[DFT-r2SCAN] monoclinic ordered Sn0.5Ge0.125Si0.375 (No. 8), biaxially strained by -0.8% in the (001) plane: cell parameter a = 14.04 Å, b-axis lattice constant = 4.225 Å, lattice parameter c = 7.441 Å, density = 4.822 g/cm^3, mean NN distance = 2.494 Å, minimum distance from Si to its nearest neighbors = 2.347 Å
[DFT-PBEsol] cubic AlCoRhMn (No. 216): cell parameter a = 5.810 Å, density = 8.254 g/cm^3, mean NN distance = 2.516 Å
[DFT-r2SCAN] WRuIr2O8 (Cmm2), +2% uniaxial strain along [100]: cell parameter a = 6.584 Å, b-axis lattice constant = 6.589 Å, lattice parameter c = 6.118 Å, density = 9.977 g/cm^3, mean NN distance = 1.958 Å, minimum distance from Ru to its nearest neighbors = 1.959 Å
[HSE06+D3] HfZr2S5Te (P1), -1% biaxial strain in the (001) plane: cell parameter a = 6.337 Å, b-axis lattice constant = 6.338 Å, lattice parameter c = 7.323 Å, density = 4.880 g/cm^3, mean NN distance = 2.568 Å, minimum distance from Hf to its nearest neighbors = 2.517 Å
[DFT-r2SCAN] tetragonal Sn4CdSe5 (No. 87), under 4.5 GPa: cell parameter a = 9.200 Å, lattice parameter c = 5.844 Å, density = 6.594 g/cm^3, mean NN distance = 2.849 Å, minimum distance from Cd to its nearest neighbors = 2.810 Å, maximum first-shell Cd–neighbour separation r_max = 2.922 Å
[rev-vdW-DF2] orthorhombic chromium thiochloride (No. 59), biaxially strained by -1% in the (001) plane: cell parameter a = 3.392 Å, b-axis lattice constant = 4.681 Å, lattice parameter c = 7.409 Å, density = 3.373 g/cm^3, mean NN distance = 2.359 Å, minimum distance from Cl to its nearest neighbors = 2.355 Å
[DFT-r2SCAN] tetragonal ZnLi3Ir8Ge4 (No. 139): cell parameter a = 6.000 Å, lattice parameter c = 11.71 Å, density = 15.08 g/cm^3, mean NN distance = 2.556 Å
[DFT-PBEsol] cubic Laves phase Ir2U: cell parameter a = 7.431 Å, density = 20.15 g/cm^3, mean NN distance = 2.778 Å; vs expt.: a = 7.494 Å (MgCu2 type), density 19.62 g/cm³ (MgCu2 type (C15), 293 K, X-ray powder diffraction)